Computed values

LAK on r2SCAN geometries gives a Ga atom (neighbours O at 1.85, 1.87 and 1.92 Å; H at 1.57 Å; nearest metal Zn at 3.04 Å; 1.57 Å from the defect) at an O vacancy holding two H (charge +2; as one H on metal and a hydroxyl; the missing O was bonded to 2 In and 1 Ga; nearest metals Ga at 1.8 Å, In at 2.4 Å, Zn at 2.9 Å, In at 3.0 Å and In at 3.7 Å) in non-crystalline InGaZnO4 formed by cooling at 270 kelvin per picosecond (remark: such values missed their lab check; a learned potential made the glass) a C_Q (e²qQ/h) of ⁷¹Ga of -27.5 MHz and an asymmetry parameter of the nuclear quadrupole interaction of 0.55.

r2SCAN+rVV10 predicts that Yb-doped antipolar orthorhombic Pbca ZrO2 with 18.8% Yb on the cation sites and 4.69% charge-compensating O vacancies on the O sites (0 GPa, Zr26Yb6O61 quasirandom supercell, single configuration) (remark: a more distorted form of the stress-free antipolar phase is lower) has an average Bader charge per Yb atom of 2.21 e, an average Bader charge per Zr atom of 2.68 e and an average Bader charge per O atom of -1.36 e.

optB88-vdW//r2SCAN+rVV10 predicts that the reaction O-[C6H15Si]* + Hf(NMe2)4 → O-Hf(NMe2)3* + [C6H15Si]NMe2 (Hf(NMe2)4 = tetrakis(dimethylamido)hafnium) at a full inhibitor layer of butyl(dimethylamino)dimethylsilane (bound by SiMe2(nBu)(NMe2) + H* → SiC6H15* + C2H7N; 2.1 per nm²) on amorphous SiO2 with 4.1 OH per nm² (1.45 nm² cell) (remark: not checked against measurements; one patch of a glass that a learned potential made; the slab has a lower form) has a reaction energy from the separated reactants to the adsorbed products of 0.43 eV.

r2SCAN+rVV10 predicts that La-doped polar orthorhombic Hf0.5Zr0.5O2 (Pca2₁) with La on 12.5% of cation sites and charge-compensating vacancies on 3.12% of O sites ((001) film, +2% biaxial strain, one Hf14Zr14La4O62 SQS) (remark: the polar phase is strongly distorted) has a unit-cell volume per cation site of 35.82 Å^3, an avg. polar displacement of anions vs. ideal fluorite lattice sites of 0.194 Å and a mean biaxial stress (tension positive) of 6.6 GPa.

LAK on r2SCAN geometries predicts that an O atom (bonded to 1 In and 2 Ga at 1.80 to 2.17 Å) (the lower in coupling of 2 such) in non-crystalline In–Ga–Zn oxide with [In]:[Ga]:[Zn] = 2:2:1 (defect-free, melt-quenched sample 3) (remark: such values missed their lab check; a learned potential made the glass; the sign means little, as η is near 1) has an electric quadrupole coupling constant C_Q of the O-17 nucleus of -4.09 MHz.

GGA-PBEsol predicts that C diffusion in fcc Ag (bulk) (remark: the same calculation in r2SCAN missed its lab check) has an activation energy of diffusion, Ea, with any defect formation energy included of 0.94 eV.

r2SCAN-D4//ωB97X-D3(BJ) predicts that gaseous Al2Cl6 (name: aluminium trichloride dimer) (remark: this method's mean absolute error is over its lab check's limit) has a vertical ionization potential of 10.58 eV.

PBE0-D3(BJ)//ωB97X-D3(BJ) gives the gas-phase dissociative electron attachment e⁻ + Co(CO)(NO)(CNMe) → Co(NO)(CNMe)⁻ + CO (CNMe: methyl isocyanide) (remark: not checked against measurements) a reaction threshold energy from thermochemistry at 0 K of 0.44 eV.